PBEsol run on Ta2W6NbCr (Amm2) finished: near-Fermi-level density of states (DOS, window half-width ≈ 0.2 eV) = 0.453 states/eV per atom
OFR2 run on CaMnF6 (R-3) finished: magnetization M = 0.38 Bohr magnetons per atom
HSE06 run on LuNi2TaO6 (R3, No. 146) finished: calculated bandgap = 4.68 eV
r²SCAN run on Ca2HfSc3Ir4 (C222, No. 21) finished: average volume per atom = 21.7 Å^3/atom
HSE06 run on wurtzite-derived Zn2PN3, (001) in-plane biaxial strain of +1% finished: calculated smallest valence-to-conduction band gap at the same k-point = 4.927 eV, strain energy Es = 2.610 meV per atom, average in-plane normal stress (+ tensile, − compressive) = 3.890 GPa
r²SCAN-L run on Pt5InGe (P4/mmm) finished: near-Fermi-level density of states (DOS, window half-width ≈ 0.2 eV) = 0.457 states/eV per atom
rVV10 run on C38H40Cl6N6O2S2 (P-1, No. 2) (remark: without LO-TO splitting) finished: highest optical phonon frequency at Γ = 3113 cm^-1
MACE-MPA-0 (machine-learned potential) run on CrV2NbN4 (C2/m) finished: average volume per atom = 9.2 Å^3/atom
PET-OMat-S+D3(BJ) (machine-learned potential) run on Na2H11PO8 (Pmn2_1, No. 31), +3% strain along the [100] axis, no transverse cell relaxation finished: wavenumber of the lowest-lying optical phonon at the Brillouin zone centre (negative if imaginary) = 71.42 cm^-1
PBEsol run on Ru3Ga2B2 (Cmmm), +3.6% uniaxial strain along [001] finished: average volume per atom = 11.3 Å^3/atom
PBEsol run on Nb5Te4 (I4/m, No. 87), +2% [001] uniaxial strain (remark: doubtful) finished: strain energy Es = 2.647 meV per atom
rev-vdW-DF2 run on CrMn2I6 (C2/m, No. 12), (001) in-plane biaxial strain of +0.5% finished: largest local magnetic moment (spin contribution) = 4.333 Bohr magnetons, strain energy Es = 0.270 meV per atom, average in-plane normal stress (+ tensile, − compressive) = 0.288 GPa
vdW-DF run on SnH3Cl (Cmc2_1, No. 36) finished: calculated smallest valence-to-conduction band gap at the same k-point = 4.355 eV
PBEsol run on Ti2CN (C2/m, No. 12) finished: near-Fermi-level density of states (DOS, window half-width ≈ 0.2 eV) = 0.316 states/eV per atom
PET-MAD-S 1.6 (machine-learned potential) run on Ga4AlSb5 (Cm, No. 8), (11-20) in-plane biaxial strain of -0.8% finished: strain energy Es = 1.231 meV per atom, average in-plane normal stress (+ tensile, − compressive) = -0.844 GPa
r²SCAN+D3(BJ) run on C24H16S2 (P2_1/c, No. 14) (remark: doubtful: the cell isn't fully relaxed) finished: harmonic average of the effective mass of holes over crystal directions = 2.409 m0
PET-MAD-S 1.6 (machine-learned potential) run on Sc3InAlN5 (R3m, No. 160), (10-10) in-plane biaxial strain of +0.75% finished: average volume per atom = 11.1 Å^3/atom
rev-vdW-DF2 run on Mo4S3SeTe4 (P3m1, No. 156), (0001) in-plane biaxial strain of -1.5% finished: εzz (z normal to the (0001) plane) = 0.717 %
r²SCAN+rVV10 run on Sn2MnSe3S3 (Cm, No. 8), (001) in-plane biaxial strain of +0.5% finished: average volume per atom = 23.5 Å^3/atom
LAK run on NbCu3 (Fm-3m) finished: average volume per atom = 13.9 Å^3/atom
r²SCAN run on Au3Bi (I4/mmm, No. 139) finished: formation energy per atom = 0.12 eV per atom
rigid-ion Morse (force field) run on Mg4Zn3O7 (R-3m, No. 166) (remark: without LO-TO splitting) finished: highest optical phonon frequency at Γ = 725 cm^-1
WC run on NiCo2Sn2 (Pmma, No. 51) (remark: doubtful: it includes the strain energy of another functional's geometry) finished: formation energy per atom = -0.16 eV per atom
SevenNet-l3i5 (machine-learned potential) run on Na4Co3IrTe8 (R-3m, No. 166) finished: formation energy per atom = -0.28 eV per atom
PBEsol run on Hf2CoIn (P4/mmm) (remark: without LO-TO splitting) finished: highest optical phonon frequency at Γ = 163 cm^-1
PBEsol run on SrV10O15 (Cmce), +3% uniaxial strain along [010] finished: wavenumber of the lowest-lying optical phonon at the Brillouin zone centre (negative if imaginary) = -90.21 cm^-1
PBEsol run on CoPdAu2In (P3m1, No. 156), +2% [0001] uniaxial strain finished: magnetization M = 0.00 Bohr magnetons per atom
r²SCAN run on RbCdBiBr6 (P312, No. 149) finished: average volume per atom = 38.8 Å^3/atom
SG4 run on In3AsSb2 (Cm, No. 8) finished: near-Fermi-level density of states (DOS, window half-width ≈ 0.2 eV) = 0.407 states/eV per atom
r²SCAN run on ScBiTe (P4/nmm, No. 129) finished: C44 = 17.29 GPa, Poisson's ratio from the Hill-averaged bulk and shear moduli = 0.311, longitudinal wave velocity of the polycrystalline aggregate = 3.568 km s⁻¹, speed of sound (shear waves, polycrystal) = 1.868 km s⁻¹, Debye temperature from elastic constants = 206.3 K
PBEsol run on Y2AuPd3 (P4mm, No. 99), +0.5% [100] uniaxial strain finished: average volume per atom = 18.9 Å^3/atom
PBEsol run on BaLa2O4 (Cmcm, No. 63), +1.5% [100] uniaxial strain finished: average volume per atom = 18.0 Å^3/atom